First-principles data

unmodified TiN (100) surface, ordered monolayer of the thiol C18H38S (R-SH → RS* + ½ H2, R = octadecyl), 3.2 × 10¹⁴ molecules/cm², 2 per cell by r2SCAN+rVV10 on rev-vdW-DF2 geometries (remark: this kind of calculation missed its lab check; such changes were mostly too negative) => change in work function on coating 0.83 eV
CHCHC* → CHC* + CH* over the Si-terminated (011) facet of IrSi (b < a < c) by optB88-vdW//rev-vdW-DF2 (remark: not checked against measurements) => reaction energy (each species adsorbed separately) 1.40 eV
gas-phase H2O⁺ formation via e⁻ + BH(OH2) → BH + H2O⁺ + 2e⁻ by r2SCAN-D4//ωB97X-D3(BJ) (remark: not checked against measurements; a structure keeps a stray imaginary mode; the neutral has a lower form) => thermochemical threshold energy at 0 K 12.89 eV
polar o-ZrO2 with 12.5% of the cations replaced by Er and 3.12% of the O sites left vacant as compensation, unstressed, disorder represented by a single Zr28Er4O62 quasirandom cell by r2SCAN+rVV10 (remark: not checked against measurements; a more distorted form of the stress-free polar phase is lower) => Hill bulk modulus 208 GPa, Hill shear modulus 92 GPa
gas-phase dissociative electron attachment e⁻ + Ta(NtBu)Br → Ta(NtBu) + Br⁻ by PBE0-D3(BJ)//ωB97X-D3(BJ) (remark: not checked against measurements; a ground state's spin is unsure) => thermochemical threshold energy at 0 K 0.73 eV
amorphous indium gallium zinc oxide with an atomic ratio of In:Ga:Zn = 3:1:1, In atom (bonded to 6 O; 2.71 Å from the defect) at interstitial H (charge +1; as a hydroxyl; nearest metals In at 2.6 Å, In at 2.7 Å, In at 2.8 Å, Ga at 2.8 Å and In at 3.0 Å) by LAK on r2SCAN geometries (remark: such values missed their lab check, which had only other elements; a learned potential made the glass) => quadrupole coupling C_Q of ¹¹⁵In -83 MHz
*CH3CNC → *CH2CNC + *H over Ru(0001) by optB88-vdW//rev-vdW-DF2 (remark: the same calculation in rev-vdW-DF2 missed its lab check) => activation barrier from the adsorbed reactant 0.45 eV
OH-covered amorphous SiO2 (4.1 nm⁻²), etch step (*O)3Si(OH) + HF(g) → (*O)2SiF(OH) + *OH (HF breaking the Si-O back bond), at one SiO₄ unit with initial-state Si–O distances of 1.59, 1.61, 1.64 and 1.65 Å, lateral cell area 1.45 nm² by r2SCAN+rVV10 (remark: one patch of a glass that a learned potential made; one site of one small amorphous model; the surface is metastable, as it has a lower form) => length of the new Si-F bond in the product 1.59 Å, length of the new O-H bond in the product 0.96 Å
tmeda adsorbed on Ni/Si-terminated NiSi(010) (axes b < a < c), tmeda: tetramethylethylenediamine by detailed balance with unit sticking on rev-vdW-DF2 (remark: this method missed its lab check on binding energies) => log10 of the desorption rate constant in s⁻¹ (200 °C) 4.1, log10 of the desorption rate constant in s⁻¹ (300 °C) 6.7, log10 of the desorption rate constant in s⁻¹ (400 °C) 8.5
amorphous Ga-Zn-O with Ga:Zn = 1:1, Ga atom (neighbours O at 1.86, 1.88, 2.01 and 2.14 Å; H at 1.59 Å; nearest metal Ga at 2.86 Å; 1.59 Å from the defect) at an O vacancy holding one H (charge 0; as H on metal; the missing O was bonded to 2 Ga and 1 Zn; nearest metals Ga at 1.9 Å, Ga at 1.9 Å, Zn at 2.0 Å, Ga at 3.6 Å and Ga at 3.6 Å) by LAK on r2SCAN geometries (remark: not checked against measurements; a learned potential made the glass; it may ionize in a larger cell; the isotropic part lacks core polarization; this form is never the stable one in HSE06) => isotropic ⁶⁹Ga hyperfine coupling 549 MHz, principal ⁶⁹Ga hyperfine value (smallest in size) 532 MHz, principal ⁶⁹Ga hyperfine value (middle in size) 533 MHz, principal ⁶⁹Ga hyperfine value (largest in size) 583 MHz
the gas-phase dissociative ionization e⁻ + Hf(MeCp)Me(OMe) → HfMe(OMe) + MeCp⁺ + 2 e⁻ by PBE0-D3(BJ)//ωB97X-D3(BJ) (remark: not checked against measurements; a ground state's spin is unsure) => thermochemical threshold energy at 0 K 12.37 eV
layered hexagonal polymorph of ZnO with its layers kept planar, epitaxially strained to the (0001) plane of the wurtzite phase at +2% biaxial strain by HSE06 on r2SCAN+rVV10 geometries (remark: not checked against measurements) => energy relative to the wurtzite film 190.6 meV per formula unit
third transition state in the aqueous cleavage of the Si-O bond of SiF3-OAs(OH)2 (a cluster model of arsenic-doped oxide) by water, 3 further explicit waters, in pure water, associative path; at this point: H transfer by ωB97M-V/SMD//B3LYP-D4 => Si-O Wiberg bond order (bond to the leaving group) 0.60, intrinsic atomic orbital charge on the central Si 2.00 e, intrinsic atomic orbital charge on the leaving O -0.84 e
gas-phase reaction SbMe2(NH2) → SbMe2 + NH2 by CCSD(T)//PBE0-D3(BJ) (remark: not checked against measurements) => bond dissociation enthalpy at 298 K 273.3 kJ/mol
Al(CH3O)I2* on Al-terminated Al3Ta(110) by RPBE//rev-vdW-DF2 (remark: the same calculation in rev-vdW-DF2 missed its lab check on binding energies) => harmonic free energy of adsorption at 10 Pa (200 °C) -0.47 eV, harmonic free energy of adsorption at 10 Pa (300 °C) -0.18 eV, harmonic free energy of adsorption at 10 Pa (400 °C) 0.11 eV
dissociative attachment process e + CuHCl → H + CuCl⁻ in the gas phase by ωB97M-V//ωB97X-D3(BJ) (remark: not checked against measurements) => thermochemical threshold energy at 0 K 0.19 eV
copper–antimony neutral-atom pair in isolation, energetically lowest electronic state obtained by scalar-relativistic r2SCAN => energy of the next electron configuration found above the lowest (1.3 Å apart) 0.22 eV, energy of the next electron configuration found above the lowest (1.4 Å apart) 0.72 eV
InGaZnO4 (R3m) containing 3.1×10²¹ cm⁻³ of Zr_In defects (25% of In sites), periodically doped crystal, Ga and Zn segregated by layer, neutral dopants, cell held at the pristine r2SCAN size and shape, no spin-orbit interaction by HSE06 on r2SCAN geometries (remark: not checked against measurements) => mean energy of the Zr d level in the conduction band (above the valence band edge) 6.12 eV, bottom of the Zr d level in the conduction band (above the valence band edge) 5.46 eV, top of the Zr d level in the conduction band (above the valence band edge) 6.94 eV, filling of the Zr d level in the conduction band 0.0 %, share on Zr of the Zr d level in the conduction band 58 %
transfer of one hydrogen atom from CHC* to the surface, leaving C2*, on Co/Si-terminated CoSi(100) with Si preadsorbed at an areal density of 13.7 nm⁻², slab area 1.17 × 10⁻¹⁴ cm² per cell by r2SCAN+rVV10//rev-vdW-DF2 (remark: the same calculation in rev-vdW-DF2 missed its lab check on clean surfaces' barriers; the slab's lower magnetic state isn't used) => activation barrier from the adsorbed reactant 2.03 eV, energy of the transition state less that on the clean surface, both relative to the gas 1.14 eV
O atom loss from gaseous ClO2 to form ClO by PBE0-D3(BJ)//ωB97X-D3(BJ) (remark: not checked against measurements) => bond dissociation energy at 0 K 2.57 eV
clean α-Al2O3(0001), surface Al atom (bonded to 3 O, and to Cl of the adsorbate; 0.5 Å above the adsorbate-free surface's top heavy atom; one of 2 alike) beside the adsorbed product of the step HfCl3* → HfCl2* + Cl* (earlier: HfCl4 dissociates at its bond to Cl), coverage 0.73 × 10¹⁴ cm⁻² by r2SCAN ΔSCF on r2SCAN+rVV10 geometries (remark: its lab check passed, but had no case like this; the product may have lower forms) => core-level Al 2p3/2 binding-energy shift (relative to the substrate's own line) -0.70 eV, initial-state part of the Al 2p3/2 shift (relative to the substrate's own line) -1.00 eV, final-state (screening) part of the Al 2p3/2 shift (relative to the substrate's own line) 0.30 eV
reduced-density amorphous InGaZnO4 (ρ = 4.75 g cm⁻³), In atom (bonded to 6 O at 2.12 to 2.41 Å), non-defective cell, melt-quench realization 5 by LAK on r2SCAN geometries (remark: such values missed their lab check, which had only other elements; a learned potential made the glass) => quadrupole coupling C_Q of ¹¹⁵In 134 MHz
CuAl2 (I4/mcm), boron displaced off-center from the aluminum lattice site by RPBE + defect scattering theory (remark: not checked against measurements) => residual resistivity in the dilute limit (averaged over directions) 6.01 μΩ cm per at.%
initially bare RuAl(110), after adsorbing 8.0 S per nm², removal of one surface atom as Ru(g), 1.00 nm² cell by r2SCAN+rVV10 (remark: not checked against measurements; an upper bound; r2SCAN+rVV10's magnetism here may be an artefact) => removal energy (at the easiest site found, with any ligands taken from the surface) 8.47 eV